Task: estimate the r2SCAN meta-GGA result for HfGeSi<sub>2</sub>O<sub>8</sub> [P3].
Answer: density 3.238 g/cm³, mean distance to the nearest neighbour 1.650 Å, lattice constant a 5.280 Å, lattice constant c 9.247 Å and mean distance from the Hf site to its 4 nearest neighbours 1.927 Å

Task: estimate the r2SCAN meta-GGA result for BiPO<sub>4</sub> [Cmcm].
Answer: density 5.905 g/cm³, mean distance to the nearest neighbour 1.668 Å, lattice constant a 5.427 Å, lattice constant b 8.166 Å, lattice constant c 7.715 Å and mean distance from the P site to its 4 nearest neighbours 1.541 Å
Experiment gives BiPO4 (P21/m) a density of 6.323 g/cm³.

Task: estimate the r2SCAN meta-GGA result for Au<sub>2</sub>Al [P6<sub>3</sub>/mmc].
Answer: density 14.07 g/cm³, mean distance to the nearest neighbour 2.676 Å, lattice constant a 4.514 Å, lattice constant c 5.628 Å and mean distance from the Au site to its first shell of neighbours 2.896 Å

Task: estimate the r2SCAN meta-GGA result for CsSnI<sub>2</sub>Br [Pmmm].
Answer: density 4.391 g/cm³, mean distance to the nearest neighbour 3.268 Å, lattice constant a 4.577 Å, lattice constant b 5.755 Å, lattice constant c 8.403 Å and mean distance from the Sn site to its 6 nearest neighbours 3.100 Å

Q: What does r2SCAN meta-GGA give for SnGeSe<sub>2</sub> [P4/mmm]?
A: The density is 5.841 g/cm³, the mean distance to the nearest neighbour is 2.916 Å, the lattice constant a is 4.126 Å, the lattice constant c is 5.832 Å and the mean distance from the Se site to its 6 nearest neighbours is 2.917 Å.

Task: estimate the HSE06 hybrid DFT result for Rb<sub>2</sub>NiBrCl<sub>2</sub>I [Amm2].
Answer: density 3.272 g/cm³, mean distance to the nearest neighbour 2.621 Å, lattice constant a 4.574 Å, lattice constant b 11.43 Å, lattice constant c 9.849 Å and mean distance from the Ni site to its 4 nearest neighbours 2.325 Å

Task: estimate the GGA-PBEsol result for TlAuCdS2 [P2/c].
Answer: density 7.764 g/cm³, mean distance to the nearest neighbour 2.529 Å, lattice constant a 6.596 Å, lattice constant b 5.457 Å, lattice constant c 7.132 Å and β of the conventional cell 105.7 °

Task: estimate the r2SCAN meta-GGA result for Cd<sub>2</sub>InTaO<sub>6</sub> [R3].
Answer: density 8.153 g/cm³, mean distance to the nearest neighbour 2.050 Å, lattice constant a 5.538 Å, lattice constant c 14.18 Å and mean distance from the Cd site to its first shell of neighbours 2.300 Å

Task: estimate the r2SCAN+D3(BJ) result for NbSeS [R-3m].
Answer: density 5.372 g/cm³, mean distance to the nearest neighbour 2.535 Å, lattice constant a 3.417 Å, lattice constant c 37.39 Å and mean distance from the Nb site to its 6 nearest neighbours 2.535 Å

Task: estimate the r2SCAN meta-GGA result for Pd<sub>5</sub>TlSb [P4/mmm].
Answer: density 11.51 g/cm³, mean distance to the nearest neighbour 2.705 Å, lattice constant a 4.106 Å, lattice constant c 7.341 Å and mean distance from the Tl site to its 12 nearest neighbours 2.886 Å

Q: What does r2SCAN meta-GGA give for AgGe<sub>2</sub>Te<sub>3</sub> [C2/c]?
A: The density is 6.872 g/cm³, the mean distance to the nearest neighbour is 2.900 Å, the lattice constant a is 7.235 Å, the lattice constant b is 12.49 Å, the lattice constant c is 7.220 Å and the β of the conventional cell is 109.7 °.

Q: What does r2SCAN meta-GGA give for Na<sub>2</sub>PdNiH<sub>6</sub> [P-3m1]?
A: The density is 3.406 g/cm³, the mean distance to the nearest neighbour is 1.797 Å, the lattice constant a is 4.973 Å, the lattice constant c is 4.942 Å and the mean distance from the Na site to its 18 nearest neighbours is 2.872 Å.

Task: estimate the HSE06 hybrid DFT result for ScS<sub>2</sub> [C2/m].
Answer: density 3.089 g/cm³, mean distance to the nearest neighbour 2.390 Å, lattice constant a 8.534 Å, lattice constant b 3.978 Å, lattice constant c 6.937 Å and β of the conventional cell 95.26 °

Task: estimate the GGA-PBEsol result for Fe<sub>2</sub>AlGe [Fmm2] (spins alternating (010) planes).
Answer: density 7.702 g/cm³ and mean distance to the nearest neighbour 2.426 Å

Task: estimate the r2SCAN meta-GGA result for HfZr3S8 [P-4m2].
Answer: density 4.744 g/cm³, mean distance to the nearest neighbour 2.535 Å, lattice constant a 4.396 Å, lattice constant c 12.84 Å and mean distance from the S site to its 2 nearest neighbours 2.535 Å

Task: estimate the r2SCAN meta-GGA result for Ag<sub>2</sub>CuAlTe<sub>4</sub> [I-4].
Answer: density 5.808 g/cm³, mean distance to the nearest neighbour 2.610 Å, lattice constant a 6.205 Å, lattice constant c 12.13 Å and mean distance from the Te site to its 4 nearest neighbours 2.669 Å

Q: What does GGA-PBEsol give for Co<sub>4</sub>Ni<sub>3</sub>Al [P2/m]?
A: The density is 8.546 g/cm³, the mean distance to the nearest neighbour is 2.430 Å, the lattice constant a is 4.242 Å, the lattice constant b is 2.506 Å, the lattice constant c is 8.178 Å and the β of the conventional cell is 101.3 °.

Task: estimate the r2SCAN meta-GGA result for YLu<sub>2</sub>Au<sub>3</sub> [P4/mmm].
Answer: density 12.92 g/cm³, mean distance to the nearest neighbour 3.042 Å, lattice constant a 3.540 Å, lattice constant c 10.56 Å and mean distance from the Lu site to its 14 nearest neighbours 3.246 Å

Q: What does HSE06 hybrid DFT give for CaCu<sub>2</sub>Se<sub>2</sub> [P-3m1]?
A: The density is 5.418 g/cm³, the mean distance to the nearest neighbour is 2.593 Å, the lattice constant a is 4.114 Å, the lattice constant c is 6.797 Å and the mean distance from the Se site to its 4 nearest neighbours is 2.514 Å.

Q: What does r2SCAN meta-GGA give for Ca<sub>3</sub>Au<sub>2</sub>Mg<sub>2</sub>Sb<sub>4</sub> [P-3m1]?
A: The density is 5.870 g/cm³, the mean distance to the nearest neighbour is 2.913 Å, the lattice constant a is 4.654 Å, the lattice constant c is 15.83 Å and the mean distance from the Mg site to its 4 nearest neighbours is 2.862 Å.

Task: estimate the GGA-PBEsol result for NdZnIn<sub>3</sub> [I4mm].
Answer: density 7.694 g/cm³, mean distance to the nearest neighbour 2.774 Å, lattice constant a 4.528 Å, lattice constant c 11.67 Å and mean distance from the Zn site to its 5 nearest neighbours 2.664 Å

Q: What does HSE06 hybrid DFT give for PbZn<sub>4</sub>S<sub>2</sub>Te<sub>3</sub> [Cm]?
A: The density is 5.492 g/cm³, the mean distance to the nearest neighbour is 2.486 Å, the lattice constant a is 14.18 Å, the lattice constant b is 4.293 Å, the lattice constant c is 10.11 Å and the β of the conventional cell is 115.9 °.

Q: What does HSE06 hybrid DFT give for PbTiGe<sub>2</sub>O<sub>7</sub> [C2]?
A: The density is 5.971 g/cm³, the mean distance to the nearest neighbour is 1.812 Å, the lattice constant a is 7.078 Å, the lattice constant b is 8.526 Å, the lattice constant c is 4.784 Å and the β of the conventional cell is 99.23 °.

Task: estimate the r2SCAN meta-GGA result for MgZnO2 [Pna21].
Answer: density 4.274 g/cm³, mean distance to the nearest neighbour 1.964 Å, lattice constant a 5.645 Å, lattice constant b 6.492 Å and lattice constant c 5.161 Å

Task: estimate the r2SCAN meta-GGA result for LuPd<sub>3</sub>Au [P-1].
Answer: density 13.48 g/cm³, mean distance to the nearest neighbour 2.819 Å, lattice constant a 4.968 Å, lattice constant b 5.017 Å and lattice constant c 7.634 Å

Task: estimate the GGA-PBEsol result for TaRhCoZn [F-43m] (+3.6% biaxial strain in the (110) plane).
Answer: density 12.21 g/cm³, mean distance to the nearest neighbour 2.543 Å, shortest distance from Rh to its first shell of neighbours 2.572 Å, longest distance from Rh to its first shell of neighbours 2.678 Å and strain normal to the (110) plane -4.374 %

Task: estimate the GGA-PBEsol result for NbWRh<sub>6</sub> [P-3m1].
Answer: density 13.23 g/cm³, mean distance to the nearest neighbour 2.666 Å, lattice constant a 5.452 Å, lattice constant c 8.718 Å and mean distance from the Rh site to its 12 nearest neighbours 2.706 Å

Task: estimate the GGA-PBEsol result for Ni<sub>4</sub>HfSi<sub>3</sub> [Cmm2].
Answer: density 8.111 g/cm³, mean distance to the nearest neighbour 2.378 Å, lattice constant a 5.148 Å, lattice constant b 7.100 Å and mean distance from the Hf site to its 10 nearest neighbours 2.707 Å

Task: estimate the r2SCAN meta-GGA result for LuPo [Fm-3m] (remark: doubtful).
Answer: density 10.65 g/cm³, mean distance to the nearest neighbour 3.104 Å, lattice constant a 6.209 Å and mean distance from the Lu site to its 6 nearest neighbours 3.104 Å
In the lab, it shows a = 6.159 Å (NaCl type, 298 K).

Task: estimate the HSE06 hybrid DFT result for CsTlF<sub>2</sub> [Amm2].
Answer: density 5.797 g/cm³, mean distance to the nearest neighbour 2.637 Å, lattice constant a 4.072 Å, lattice constant b 3.977 Å, lattice constant c 13.28 Å and mean distance from the Cs site to its 5 nearest neighbours 2.923 Å

Task: estimate the r2SCAN meta-GGA result for Hf<sub>2</sub>Co<sub>2</sub>Pt [P4/mbm].
Answer: density 14.39 g/cm³, mean distance to the nearest neighbour 2.486 Å, lattice constant a 6.847 Å, lattice constant c 3.298 Å and mean distance from the Pt site to its 14 nearest neighbours 2.968 Å

Task: estimate the HSE06 hybrid DFT result for Al<sub>6</sub>TeO<sub>12</sub> [R-3].
Answer: density 4.668 g/cm³, mean distance to the nearest neighbour 1.863 Å, lattice constant a 8.599 Å, lattice constant c 8.022 Å and mean distance from the Al site to its 6 nearest neighbours 1.933 Å